InGaZnO4 in a low-density amorphous state at 5.53 g/cm³, O atom (bonded to 1 In, 1 Ga and 2 Zn at 1.84 to 2.28 Å), defect-free, quenched sample 8 | HSE06 on r2SCAN geometries (remark: such values missed their lab check; a learned potential made the glass) | oxygen-17 quadrupolar coupling C_Q: -2.80 MHz